Computed values

Task: estimate the hybrid DFT (HSE06) result for the (11-20) surface of NaY3SiS7 (P63) (ending in half a plane of Na2Si2S2 over 2 S, from the bulk band edges).
Answer: ionization potential 6.32 eV

Task: estimate the DFT (r2SCAN) result for a dilute Te impurity in D022 titanium trialuminide (remark: it replaces Al; with a chemical potential of -0.31 eV for the replaced atom).
Answer: heat of solution from its element 0.37 eV